Compound & Space group & System & Functional & Remark & Result \\
\hline
Cu2CdSiTe3S & Pc, #7 & - & hybrid DFT (HSE06) & - & formation energy from the elements -0.37 eV atom⁻¹ \\
ZrTi2MoN2 & P2/m, #10 & neutral Ti_Mo, 24-atom cell & hybrid DFT (HSE06) & - & DOS within ~0.4 eV of E_F 0.345 states/eV per atom \\
PtCu2Al2(11-20) surface & P3m1, #156 & 6.1 Å film & hybrid DFT (HSE06) & - & calculated energy gap 0.00 eV \\
CsRb2TcO4 & I-42m, #121 & - & hybrid DFT (HSE06) & - & m_e* 1.11 m_0 \\
YCuBi2 & P4/nmm & (100) surface, 9.0 Å film & N12 & doubtful: it includes the strain energy of another functional's geometry & surface energy γ 0.76 J m-2 \\
NiAs-type AlP & P63/mmc & B substituting for Al, 1 in 18 & DFT (r2SCAN) & - & DOS within ~0.4 eV of E_F 0.150 states/eV per atom \\
MoVC2 & - & thin (10-10)-oriented layer, about 10 Å thick, with B for the outermost C & DFT-PBEsol & - & electron work function 4.87 eV \\
FeNi6 & I4/mmm & (100) surface, 4.9 Å film & DFT (r2SCAN) & doubtful: the cells may differ in a second way, such as a distortion that only some of them made, so their differences needn't come from the stated change & mean NN distance 2.389 angstrom; film thickness t from the outermost nuclear positions 3.774 angstrom; shortest nearest-neighbor distance 2.380 angstrom \\